At the PBE+D3(BJ) level, SnReS4 (P-6m2) (+1.5% uniaxial strain along [1-100]) shows a density of states within about 0.2 eV of the Fermi level of 0.365 states/eV per atom, an energy relative to the unstrained cell of 0.927 meV/atom and a uniaxial stress, positive in tension of 1.386 GPa.
At the DFT (PBEsol) level, IMgPZn (P3m1) (+0.8% biaxial strain in the (0001) plane) shows a lowest optical phonon at the zone centre (negative if imaginary) of 59.49 cm⁻¹.
According to HSE06@PBE, MoSSe (P$\bar{6}$m2) has a theoretical smallest direct gap of 1.407 eV.
At the rVV10 level, Br$_{4}$CdSn (P4/nmm) shows a theoretical band gap of 0.20 eV.
According to GFN1-xTB (tight binding), GeSi7 (Pm) (on the lattice of PbSi7) has a theoretical band gap of 0.35 eV.
At the DFT (PBE) level, HfMo$_{2}$N$_{4}$W (P2/m) (+1.5% biaxial strain in the (100) plane) shows a density of states within about 0.2 eV of the Fermi level of 0.454 states/eV per atom, an energy relative to the unstrained cell of 9.809 meV/atom and a mean in-plane stress, positive in tension of 9.936 GPa.
At the SevenNet-0 (machine-learned potential) level, Ti2Ag (I4/mmm) shows a volume of 17.5 Å³/atom.
According to DFT (PBE), Al$_{2}$InN$_{4}$Sc (P3m1) (at 3 GPa) has a volume of 12.8 Å³/atom.